First-principles data

DFT-r2SCAN gives the tetragonal Mn5Fe2Ni3(110) surface in P4/mmm (4.0 Å thick film) a work function of 3.93 eV.
DFT-HSE06 predicts that the tetragonal Sc4SiSe3(100) surface in I4/mmm (8.1 Å thick film) has a work function of 3.14 eV.
DFT-HSE06 predicts that the (11-20) surface of AlSnS2 in R-3m (5.2 Å film) has a work function of 5.22 eV.
LDA+SOC gives the (001) face of tetragonal vanadium(II) oxide (VO) in P4/nmm (13.4 Å thick film) (remark: doubtful) a work function of 3.26 eV.
mBEEF predicts that the point defect Nb_Ta in a sheet of tantalum(IV) telluride (TaTe2) (site fraction 1/12) has a work function of 5.26 eV.
DFT-HSE06 gives the orthorhombic Pt5AgZn6(010) surface in Cmmm (6.0 Å thick film) (remark: doubtful) a work function of 4.65 eV.
DFT-PBEsol predicts that the (001) surface of Mo4AlS8 in I-4m2 (9.7 Å film) has a work function of 5.03 eV.
DFT-PBEsol gives the tetragonal IrCo(001) surface in I41/amd (3.7 Å thick film) a work function of 5.37 eV.
DFT-r2SCAN predicts that a (0001) film of Pt2In3 (about 11 Å thick) (remark: doubtful) has a work function of 4.17 eV.
DFT-HSE06 predicts that a (100) film of Ru4Ni3 (about 8 Å thick ({221} on the underlying cubic axes), with Fe for the outermost Ru) (remark: doubtful) has a work function of 4.01 eV.
WC predicts that the point defect As_Se (next to 1 Mo and 2 Ti) in a sheet of TiMoSe4 (with 12.5% arsenic) (remark: doubtful) has a work function of 5.42 eV.
SCAN+rVV10 predicts that a (11-20) thin film of Ba2AuCu (~9 Å thick, outermost Au replaced by Hg) has a work function of 2.72 eV.
r²SCAN+rVV10 predicts that the monoclinic RuFeP4(110) surface in P2/m (4.9 Å thick film) (remark: doubtful) has a work function of 4.58 eV.
DFT-HSE06 predicts that a (0001) thin film of MoRu2 (~13 Å thick, outermost Ru replaced by Fe) (remark: doubtful) has a work function of 4.25 eV.
r²SCAN+SOC gives the hexagonal Ti2PtAgAl2(11-20) surface in P-6m2 (8.8 Å thick film) a work function of 4.69 eV.
r²SCAN+rVV10 gives a nanosheet of rhombohedral GeSbTe3 in R3m (3 ML) (remark: doubtful) a work function of 4.96 eV.